According to r²SCAN, trigonal CoCuSn₂ (P3̄m1, No. 164) has a mean atomic volume of 18 Å³/atom.